DFT results

Task: estimate the r2SCAN disordered spins result for YMn6GaGe5 (P-6m2) (transition: Néel).
Answer: mean-field Néel temperature from disordered spins 654 K